DFT results

[ωB97X-D3(BJ)] activated complex through which SiH2Cl2 oxidatively adds to CoCl2 in the gas phase to yield Co(SiH2Cl)Cl3, sextet path: imaginary frequency magnitude = 50 cm⁻¹, net Hirshfeld charge on the first reactant moiety = -0.08 e, net spin population on the first reactant fragment = 4.68